1. monoclinic HfO2, complex formed by Cu at an interstitial site and Sc on the Hf site, charge -1, spin 1/2, about C1 symmetry, nucleus: Hf with 7 O at 2.08 to 2.26 Å and 1 Cu at 2.68 Å, 2.68 Å from the atom with the most spin: PBEsol on HSE06 geometries (remark: this charge is never the stable one) net spin on the atom (in its Voronoi cell) 0.087 electrons
2. 4H-SiC (P63mc, #186), complex formed by Ti on the Si site and P on the Si site, 4H polytype, charge 0, spin 1/2, on the quasi-cubic site of Si and the quasi-cubic site of Si, about C1 symmetry, nucleus: Si with 4 C at 1.87 to 1.90 Å, 3.03 Å from the atom with the most spin: PBEsol on HSE06 geometries net spin on the atom (in its Voronoi cell) 0.016 electrons